Computed values

Crystal	Symmetry	System	experiment	Functional	Remark	Result
WSe2 doped to 10^18 cm⁻³ with arsenic and grown at 1000 °C with the anion chemical potential a fraction 0.1 of the way from the anion-poor to the anion-rich limit	-	-	-	VASP (PBEsol with hybrid band edges)	in holes, at the solubility limit	log10 of the doping limit in cm⁻³ 18.43
YInF6	P21/m	(010) surface	-	band alignment (HSE06, as a correction to r2SCAN+rVV10)	-	HSE06 min(CBO, VBO) vs. GaAs -0.05 eV; HSE06 conduction band offset relative to GaAs for the most stable surface -0.05 eV; VBO for holes coming from GaAs (HSE06, most stable face) 5.65 eV
Li2ZnS2	Fdd2	-	-	r²SCAN	-	average volume per atom 17.6 Å³/atom
ThCr2Si2-type PrCo2P2	-	-	-	r²SCAN	-	density ρ 6.91 g/cm^3; energy relative to competing phases 1 meV atom⁻¹; electronic density of states at the Fermi level N(E_F) 0.47 per eV per atom
Pd3As	I-4	-	-	r²SCAN	-	average volume per atom 15.3 Å³/atom
Cs2BaH4	I-42d	-	-	r²SCAN	-	magnetic moment 0.00 μB/atom
LiBiMgCl6(0001) slab	P312	against: GaAs	-	r2SCAN+rVV10	-	E_vac − E_VBM (semilocal DFT) 7.89 eV; semilocal EA 3.84 eV
Mg4PtO6	C2/m	-	-	r²SCAN	-	calculated smallest valence-to-conduction band separation at the same k-point 2.65 eV
Pb	Fm-3m	(111) surface	Pb (Fm-3m): mean surface energy 0.56 J/m² (generally measured just below the melting point)	GGA-PBE	-	surface energy 0.30 J/m2
NbAu2	P6/mmm	(11-21) surface	-	r²SCAN	-	work function φ 4.25 eV
AlHF2	C2/c	-	-	HSE	-	calculated VBM–CBM gap 7.56 eV
Pb6PtI14	P-1	-	-	rev-vdW-DF2	-	heat of formation -0.52 eV atom⁻¹
copper molybdate	I-4	-	-	r2SCAN+U	-	maximum magnetic moment on an individual atom 0.67 Bohr magnetons; spontaneous magnetization 0.12 T; min(E_non-FM) − E_FM 2 meV per magnetic atom
GdBrCl	P6_3mc	-	-	r2SCAN+rVV10	-	average volume per atom 27.9 Å³/atom
Ta4Hg2C3	P-3m1	-	-	r²SCAN	-	average volume per atom 14.2 Å³/atom
Be–As complex in Al8Ga28N36	-	-	-	VASP (PBE+U)	-	energy of the defect level above the VB edge 1.100 eV; deep-level transient spectroscopy (DLTS) peak temperature 549 K; PL emission energy 2.26 eV; radiative capture coefficient for electrons 0.670 10⁻¹³ cm³/s